Calculated properties

## La2GeBr2 (R-3m), sheet, 2 layers
r²SCAN+rVV10 results
E_vac − E_CBM: 4.27 eV

## Ga2AlP3(100) surface (I-4m2), film 5.8 angstroms in thickness
PBE+D3(BJ) results
E_vac − E_CBM: 5.11 eV